At the DFT (PBEsol) level, SrZnSi (P63/mmc) (remark: without LO-TO splitting) shows a highest optical phonon frequency at Γ of 293 cm-1.

According to hybrid DFT (HSE06), MoSiGe (No. 153) (+1.5% biaxial strain in the (0001) plane) (remark: without LO-TO splitting) has a highest optical phonon frequency at Γ of 371 cm-1.

According to DFT (r2SCAN), TlGeSbI₆ (No. 149) (remark: without LO-TO splitting) has a highest optical phonon frequency at Γ of 151 cm-1.

According to HSE06+D3(BJ), PtNbTa₂S₈ (No. 25) (remark: without LO-TO splitting) has a highest optical phonon frequency at Γ of 416 cm-1.

At the PET-OMAD-S (machine-learned potential) level, Zn₃Mg₃S₅Se (No. 156) (remark: without LO-TO splitting) shows a highest optical phonon frequency at Γ of 410 cm-1.

At the DFT (r2SCAN) level, MgHg4STe4 (Imm2) (remark: without LO-TO splitting) shows a highest optical phonon frequency at Γ of 306 cm-1.

At the DFT (PBEsol) level, Tl2TeCl2Br4 (I4/m) (remark: without LO-TO splitting) shows a highest optical phonon frequency at Γ of 256 cm-1.

According to DFT (r2SCAN), CaLaPdCu (F-43m) (remark: without LO-TO splitting) has a highest optical phonon frequency at Γ of 180 cm-1.